BEEF-vdW gives Fe$_2$ZnAl intermetallic [I4/mmm] (ferromagnetic (110) planes stacked antiferromagnetically) a DOS within ~0.4 eV of E$_F$ of 0.856 states/eV per atom, a spin polarization ratio near the Fermi energy of 16.63 %, a largest atomic spin magnetic moment of 2.177 μB and an energy difference E − E(FM start) of 121.9 meV per Fe atom. MS-B86bl predicts that Mg$_4$ZrTaFe$_2$Rh$_8$ [I4/mmm] (remark: doubtful: the average over energy may be far from the value at the Fermi level itself, and can even change the other way) has a DOS within ~0.4 eV of E$_F$ of 0.343 states/eV per atom and a spin polarization ratio near the Fermi energy of -29.44 %. TM gives NiAg intermetallic [Pmma] (ferromagnetic (010) planes stacked antiferromagnetically) a DOS within ~0.4 eV of E$_F$ of 1.671 states/eV per atom and a largest atomic spin magnetic moment of 0.001 μB. DFT-PBEsol gives molybdenum titanium hafnium nitride (Mo$_2$Ti$_3$Hf$_2$N$_7$) [R3m] (constrained to the Cr$_2$Ti$_3$Hf$_2$N$_7$ lattice) a DOS within ~0.4 eV of E$_F$ of 0.442 states/eV per atom. DFT-HSE06 predicts that Ta$_2$W$_4$C$_3$N$_3$ [P3m1] has a DOS within ~0.4 eV of E$_F$ of 0.153 states/eV per atom, a G$_H$ of 264.7 GPa, a modulus of elasticity (Hill average) of 648.8 GPa, a C11 of 732.9 GPa, a C12 of 226.7 GPa and a C13 of 179.1 GPa. DFT-PBEsol predicts that Fe$_3$Pd$_5$ intermetallic [Cmmm] (FM ordering) has a DOS within ~0.4 eV of E$_F$ of 0.841 states/eV per atom, a spin polarization ratio near the Fermi energy of -59.71 % and a largest atomic spin magnetic moment of 3.133 μB. OFR2 gives yttrium silver oxide (YAg$_7$O$_{12}$) [Im$\bar{3}$] a DOS within ~0.4 eV of E$_F$ of 0.343 states/eV per atom. DFT-r2SCAN gives V3GaC2 [P63/mmc] a DOS within ~0.4 eV of E$_F$ of 0.507 states/eV per atom. DFT-r2SCAN predicts that PbSnO3 [Fd-3m] (at 4 GPa) has a DOS within ~0.4 eV of E$_F$ of 0.558 states/eV per atom. SG4 gives Ti$_3$Ru$_3$IrPt$_2$Sn$_3$ [Imm2] (+2.25% uniaxial strain parallel to [100]) (remark: doubtful: the average over energy may be far from the value at the Fermi level itself, and can even change the other way) a DOS within ~0.4 eV of E$_F$ of 0.423 states/eV per atom. r2SCAN+rVV10 gives Y5Rh2O12 [C2/m] (at 16 GPa) a DOS within ~0.4 eV of E$_F$ of 0.222 states/eV per atom, a spin polarization ratio near the Fermi energy of -81.97 % and a largest atomic spin magnetic moment of 0.753 μB. OFR2 predicts that magnesium gold aluminum silicide (Mg$_4$Au$_8$Al$_3$Si) [Pm$\bar{3}$m] has a DOS within ~0.4 eV of E$_F$ of 0.296 states/eV per atom.